Y2Ge2O7 (space group P43212) by G₀W₀@r²SCAN => computed least direct gap by G0W0, before the exciton 6.74 eV
GaN3 (space group P-43m, no. 215) by DFT-HSE06 => energy of formation 0.60 eV/atom
apatite-type Pb3Y2Si3O12, element: Pb by r²SCAN, harmonic => root-mean-square displacement of Pb along one axis at 298 K by r2SCAN 0.092 Å
LiSc3O (space group Pm-3m, no. 221) by DFT-r2SCAN => density 2.98 g/cm³, energy above competing phases 148 meV/atom, cohesive energy 4.45 eV/atom, states at Fermi level 0.95 per eV per atom